Computed values

## Hf2GaN in P63/mmc, +1.5% uniaxial strain along [1-100], other dimensions held
WC results
theoretical band gap: 0.0 eV

## tetragonal As1 Ca2 Mg1 N1 in P4/mmm
PET-OMAD-S (machine-learned potential) results
cell volume per atom: 19 A^3/atom